Simulation summary

Sn2Se3 [R-3m]
functional: rVV10
formation energy from the elements: -0.37 eV/atom

Ca2RhAlO6 [C2/m]
functional: TPSS
D(E) averaged from about 0.2 eV below to about 0.2 eV above EF: 0.407 states/eV per atom
DOS spin polarization near EF: -46.56 %
largest on-site spin moment: 0.928 μ_B

Ga2Al4N3As3 [P3m1]
functional: r²SCAN+D3(BJ)
remark: doubtful: it includes the strain energy of another functional's geometry
formation energy from the elements: -0.52 eV/atom

CsMg2Cd2As3 [Pmmm]
functional: r²SCAN
theoretical bandgap: 1.07 eV